{"compound": "thorium (Th)", "space_group": "Fm-3m", "system": "initial structure: fcc", "method": "DFT-PBEsol", "compression modulus [GPa]": 59, "lab value": "bulk modulus 54.2 GPa"}